DFT results

We ran HISS on interstitial-type H defect near the interface of an orthorhombic Hf0.5Zr0.5O2(100) layer on non-crystalline Al2O3 (0.9 Å into the orthorhombic Hf0.5Zr0.5O2 from interface 2, bonded to 1 O at charge +1, bonded to 1 Al + 1 Hf + 1 Zr at charge -1) (remark: one site in one model; shallow levels aren't counted) and found that its thermodynamically stable charge state at EF = E_VBM of orthorhombic Hf0.5Zr0.5O2 is 1 e and its lowest-formation-energy charge state at the CBM of orthorhombic Hf0.5Zr0.5O2 is -1 e.